* Mn-Fe-Ni compound MnFe$_2$Ni [R$\bar{3}$m]: PBEsol (remark: doubtful) lowest zone-center optical phonon frequency (negative if imaginary) 111.8 cm^-1
* SnGe (tin germanide) [Imm2]: CHGNet 0.3.0 (machine-learned potential) (remark: doubtful: it relaxed to a cell whose proportions differ from the given one's by over 8%) cell volume per atom 29.4 Å3/atom